Simulation summary

* tetragonal RbBa2Mn2F11 [I4/mmm]: r²SCAN+U density of states effective mass for electrons 7.1 m₀, N_c at 300 K 4.7e+20 per cm³, separation between the lowest conduction band and the next one of the same spin 0.00 eV, m_h* 20 m₀, hole DOS effective mass 11 m₀, effective DOS N_v (T = 300 K) 8.8e+20 per cm³
* tetragonal Rb2VBr4Cl2 [I4/mmm]: r²SCAN+U+rVV10 density of states effective mass for electrons 3.9 m₀, N_c at 300 K 1.9e+20 per cm³, separation between the lowest conduction band and the next one of the same spin 0.04 eV, m_h* 1.3 m₀, hole DOS effective mass 2.2 m₀, effective DOS N_v (T = 300 K) 8.2e+19 per cm³
* monoclinic CsRb(IO3)2 [Pm]: r²SCAN density of states effective mass for electrons 0.66 m₀, N_c at 300 K 1.3e+19 per cm³, gap to the next-higher conduction band 0.33 eV, m_h* 0.97 m₀, hole DOS effective mass 0.94 m₀, effective DOS N_v (T = 300 K) 2.3e+19 per cm³
* triclinic C18H15NO6 [P-1]: r²SCAN+rVV10 density of states effective mass for electrons 6.5 m₀, N_c at 300 K 4.1e+20 per cm³, gap to the next-higher conduction band 0.02 eV, m_h* 43 m₀, hole DOS effective mass 15 m₀, effective DOS N_v (T = 300 K) 1.4e+21 per cm³
* Rb2EuF6 [P-3m1]: r²SCAN density of states effective mass for electrons 5.2 m₀, N_c at 300 K 2.9e+20 per cm³, separation between the lowest conduction band and the next one of the same spin 0.13 eV, ΔE from CBM to opposite-spin CBM 3.70 eV, m_h* 7.2 m₀, hole DOS effective mass 7.3 m₀
* Fr2TeO2F4 [C2/m]: r²SCAN density of states effective mass for electrons 0.67 m₀, N_c at 300 K 1.4e+19 per cm³, gap to the next-higher conduction band 3.01 eV, m_h* 5.1 m₀, hole DOS effective mass 8.5 m₀, effective DOS N_v (T = 300 K) 6.2e+20 per cm³
* monoclinic Ge2TeS2 [Cc]: r²SCAN+rVV10 density of states effective mass for electrons 2.6 m₀, N_c at 300 K 1e+20 per cm³, gap to the next-higher conduction band 0.00 eV, m_h* 1.2 m₀, hole DOS effective mass 1.8 m₀, effective DOS N_v (T = 300 K) 6.1e+19 per cm³
* triclinic C7H9N2O4P [P-1]: r²SCAN+rVV10 density of states effective mass for electrons 5.4 m₀, N_c at 300 K 3.2e+20 per cm³, gap to the next-higher conduction band 0.11 eV, m_h* 6.2 m₀, hole DOS effective mass 6.3 m₀, effective DOS N_v (T = 300 K) 3.9e+20 per cm³